| Compound | Symmetry | Case | Method | Remark | Result |
|---|---|---|---|---|---|
| crystalline AlP (F-43m) containing 6.25 Sn_Al impurities per hundred Al sites (1.5×10²¹ cm⁻³) | - | periodic array of neutral dopants, at the undoped r2SCAN lattice, no spin-orbit coupling | TASK on r2SCAN geometries | not checked against measurements; the Fermi level is uncertain | Fermi energy E_F above the conduction-band minimum (CBM) 0.450 eV |
| the gas-phase abstraction Cu(Me-amd) + OH → Cu(CH3NC(CH2)NCH3) + H2O | - | Me-amd: N,N'-dimethylacetamidinate | PBE0-D3(BJ)//ωB97X-D3(BJ) | the same calculation in ωB97M-V missed its lab check on transition metals' reaction enthalpies | ΔH of reaction at 298 K -89.4 kJ/mol |
| the reaction Ni(dmap)2* + H* → Ni(dmap)* + Hdmap* on Ni/Si-terminated NiSi(010) (axes b < a < c) | - | Hdmap: 1-dimethylamino-2-propanol, dmap: 1-dimethylamino-2-propoxide | optB88-vdW//rev-vdW-DF2 | this method puts whole depositions too far uphill | reaction energy for separately adsorbed reactants and products -0.67 eV |
| non-crystalline HfO2 carrying OH at 6.7 nm⁻² | - | recoil ejection of Hf(OH) from the surface, kick along the outward normal to the group Hf(OH) as a whole, which has 5 Hf-O bonds to the surface and whose Hf lies 3.64 Å below the highest atom, 1.19 nm² cell at 0 K | r²SCAN | a learned potential made the glass | mean Hf–O anchoring bond length, pre-kick 2.13 angstrom; Hf-O bond length within the group before the kick 1.99 angstrom; O-H bond length within the group before the kick 0.97 angstrom; group Bader charge q_Bader before recoil 1.96 e; Bader effective charge of the struck hafnium atom before momentum transfer 2.62 e; mean Bader charge on the bonded O neighbors before the kick -1.31 e |
| single Mg adatom at a square-microfacet (A-type) step on the Ir(111) surface | - | - | r2SCAN+rVV10 | this method missed its lab check on metal adatoms | E_ads at the step foot (vs. free atom, negative = bound) -4.187 eV |
| w-AlN | - | complex of a substitutional B impurity at the Al site and a substitutional Si impurity at the Al site, charge 0, spin 1/2, about C1 symmetry, nucleus: Al with 4 N at 1.88 to 1.93 Å, 2.48 Å from the atom with the most spin | PBEsol on HSE06 geometries | - | e²qQ/h of ²⁷Al -2.25 MHz; spin-up minus spin-down electron count in the atom's Voronoi cell 0.064 electrons |
| crystalline GaSb (F-43m) containing 6.25 S_Sb impurities per hundred Sb sites (1.1×10²¹ cm⁻³) | - | periodic array of neutral dopants, at the undoped r2SCAN+rVV10 lattice, no spin-orbit coupling | r²SCAN | not checked against measurements; the mass is rough, as the band is strongly mixed | v_doped/v_undoped (band velocity at the Fermi surface, supercell folding corrected) 0.89 |
| interstitial-type O defect near the boundary of non-crystalline HfO2 on non-crystalline In3GaZn2O8 | - | 4.3 Å into the amorphous In3GaZn2O8 from interface 2, bonded to 1 In + 2 O at charge +2, bonded to 3 In + 1 Zn at charge -2 | TASK | one site in one model; the glass itself may hold the carrier; includes a wider rearrangement of the stack; not converged with the cell's size; the same calculation in HSE06 missed its lab check | thermodynamic transition level ε(0/-2) relative to the valence band maximum of amorphous In3GaZn2O8 0.37 eV |
| the reaction CH3NH* → CH3N* + H* on Sc/Si-terminated ScSi(010) (axes c < a < b) | - | - | harmonic transition-state theory on r2SCAN+rVV10//rev-vdW-DF2 | the same calculation in rev-vdW-DF2 missed its lab check on barriers | log₁₀ of the forward rate constant k_f (s⁻¹) at 200 °C -3.3; log₁₀ of the forward rate constant k_f (s⁻¹) at 300 °C -0.6; log₁₀ of the forward rate constant k_f (s⁻¹) at 400 °C 1.4; log10(k_rev/s⁻¹) at 300 °C, per site at unit coverages 2.8 |
| MoOF4* → MoOF3* + F* on Mo(110) precovered with 10.7 Si/nm² | - | 1.12 nm² cell | harmonic transition-state theory on RPBE//rev-vdW-DF2 | may be too fast, as any rise to the separated fragments isn't counted | log₁₀ of the forward rate constant k_f (s⁻¹) at 200 °C 10.4; log₁₀ of the forward rate constant k_f (s⁻¹) at 300 °C 10.7; log₁₀ of the forward rate constant k_f (s⁻¹) at 400 °C 10.9; log10 of the reactive sticking coefficient at 300 °C -3.4 |
| tetragonal SrTiO3 | - | substitutional Cr impurity at the Ti site, net spin 1 μB at charge +1 and 2 μB at charge 0 | DD-r2SCAN | depends on the cell's size; may include a distortion of the host itself; such values missed their lab check | Franck–Condon energy E_FC in final charge state +1, from the ground-state geometry of initial charge state 0 1.06 eV; Huang-Rhys parameter for charge state +1, from the relaxed geometry of charge state 0 26; ħΩ (charge +1, +1/0 configuration coordinate) 33 meV; Franck–Condon energy E_FC in final charge state 0, from the ground-state geometry of initial charge state +1 1.23 eV; Huang-Rhys parameter for charge state 0, from the relaxed geometry of charge state +1 32; ħΩ (charge 0, +1/0 configuration coordinate) 32 meV |
| SiO2 on Si(001) (model 3) | - | O atom (bonded to 2 Si at 1.60 to 1.63 Å with an angle of 154°; 4.2 Å from the defect's centre; 0.3 Å into the amorphous SiO2 from the interface) at a Si vacancy with added 3 H (charge -1; 3.3 Å into the Si from the interface) in a stack | PBEsol ΔSCF on HSE06 geometries | atoms' shifts narrowly missed their lab check; one small model of the interface | ΔE_B(O 1s) relative to the same atom in the defect-free system -0.23 eV; initial-state component of the O 1s CLS vs. the same atom in the defect-free cell -0.26 eV; final-state relaxation contribution to the O 1s BE shift vs. the same atom with no defect 0.03 eV |
| CaF2 | Fm-3m, #225 | complex of a substitutional O impurity at the F site and a substitutional O impurity at the F site, charge 0, D2h symmetry, local vibrational mode: the 2nd highest of 3 | HSE06 at r2SCAN's lattice | - | harmonic vibrational frequency 513 cm⁻¹ |
| bilayer MoSSe with the S–S interface (Se–Mo–S/S–Mo–Se) and AbA BcB stacking | - | under a vertical pressure of 2 GPa, sites lettered from the bottom, anions in capitals | rev-vdW-DF2 with spin-orbit coupling | not checked against measurements | E_v(Γ) vs. top-surface vacuum level -4.715 eV; layer 1 contribution to the VBM (layers counted from the bottom) 47 %; layer 2 contribution to the VBM (layers counted from the bottom) 53 %; CBM at 0.55 of Γ→K vs. vacuum (top surface) -4.000 eV; fraction of the CBM probability density in layer 1 from the bottom 68 %; fraction of the CBM probability density in layer 2 from the bottom 32 % |
| the reaction Al(iPr-amd)Cl* → AlCl* + iPr-amd* on Al-terminated NiAl(100) | - | iPr-amd: N,N'-diisopropylacetamidinate | r2SCAN+rVV10//rev-vdW-DF2 | this method puts whole depositions too far uphill | reaction energy for separately adsorbed reactants and products -0.25 eV |
| amorphous indium gallium oxide with an atomic In:Ga ratio of 1:5 | - | O atom (neighbours Ga at 1.81 Å (which has 4 O), Ga at 1.85 Å (4 O), Ga at 1.97 Å (5 O)), defect-free, quenched sample 1, 1 eV broadening, energy scale calibrated to ZnO's measured peak | r2SCAN with a full core hole | not checked against measurements; a learned potential made the glass | O K-edge σ_abs at peak 1 of 2 1.26 Mb; σ_peak (O K-edge, 2nd of 2 peaks) 0.40 Mb |
| single-atom Al adsorbate on the S face of unsupported Janus 2H WSSe monolayer | - | - | dielectric-dependent range-separated hybrid r2SCAN | a shallow level, mostly set by the cell's size; depends on the cell's size; such values missed their lab check | (+1/0) charge transition level above the VBM 1.97 eV; donor ionization energy (+1/0) 0.79 eV; CTL (+1/0) w.r.t. vacuum -4.14 eV |
| a C vacancy near the interface of SiO2 on 4H-SiC(11-20) | - | 2.3 Å into the 4H-SiC from interface 1, at a site bonded to 4 Si | HSE | one site in one model; the carrier is trapped on other atoms nearby; involves a charge that breaks a bond of the interface's own; this method missed its lab check | ε_vert(0 → -1) − E_VBM of 4H-SiC 2.87 eV; lattice relaxation energy following the vertical 0 → -1 transition 0.53 eV; ε_vert(-1 → 0) − E_VBM of 4H-SiC 1.80 eV; lattice relaxation energy following the vertical -1 → 0 transition 0.54 eV; configuration-coordinate difference ΔQ between the 0 and -1 charge states 1.7 amu^½ Å |
| clean Au(100) surface after uptake of 0.7 Cl atoms/nm² | - | removal of one surface atom as AuCl(g), 1.34 nm² cell | r2SCAN+rVV10 | not checked against measurements; an upper bound | energy cost of removal at the easiest site found, with any ligands abstracted from the surface 3.99 eV |
| amorphous gallium zinc oxide with an atomic Ga:Zn ratio of 1:5 | - | O atom (neighbours Zn at 1.96 Å (which has 4 O), Zn at 1.97 Å (4 O), Zn at 2.04 Å (4 O), Zn at 2.05 Å (4 O)), defect-free, quenched sample 6, 1 eV broadening, energy scale calibrated to ZnO's measured peak | r2SCAN with half a core hole | not checked against measurements; a learned potential made the glass | O K-edge σ_abs at peak 1 of 3 1.35 Mb; σ_peak (O K-edge, 2nd of 3 peaks) 0.56 Mb; oxygen K-edge X-ray absorption cross section at peak 3 of 3 0.64 Mb |
| MoSi2 | I4/mmm, #139 | migration of the Os interstitial | RPBE on r2SCAN geometries | not checked against measurements; may not be converged with the cell's size | solution energy at the highest saddle point, relative to bulk Os 8.08 eV |
| Al2SiO5 on GaN(0001) | - | N atom (bonded to 4 Ga at 1.89 to 2.04 Å; 1.9 Å from the defect's centre; 1.5 Å into the GaN from the interface at the Ga face (0001) of GaN) at a Ga dangling bond (backed by three N) (charge +1; 1.2 Å into the GaN from the interface at the Ga face (0001) of GaN) in a stack | HSE | one small model of the interface | ground-state intrinsic atomic orbital (IAO) charge on the nitrogen atom -0.85 e |
| interstitial-type O defect near the boundary of non-crystalline Al2O3 on non-crystalline In3GaZn2O8 | - | 6.2 Å into the amorphous In3GaZn2O8 from interface 2, bonded to 1 In + 2 O at charge +2, bonded to 2 In + 1 Zn at charge -2 | TASK | one site in one model; the defect moves or rebonds away from this site; its depth differs with its charge; the same calculation in HSE06 missed its lab check | U_eff (q = 0) 0.69 eV |
| Ta solute at the Σ13 (510)/[001] symmetrical tilt grain boundary of fcc Cu | - | one solute atom per 0.98 nm² | r²SCAN | not checked against measurements | FS segregation energy with the solute in its most stable site on either fracture surface, substitutional site in bulk Cu as zero (negative = bound) -0.34 eV |